First-principles data

compound, symmetry, functional, "difference between the highest and lowest linear thermal expansion coefficients along the crystallographic axes over 300–1200 K, from molecular dynamics with a DFT-corrected machine-learning potential [×10⁻⁶ K⁻¹]", unsigned secant linear expansion coefficient α from 300 K to 1200 K [×10⁻⁶ K⁻¹]
GdScO3, Pnma, PET-OMat corrected by r2SCAN, 6.3, 10.5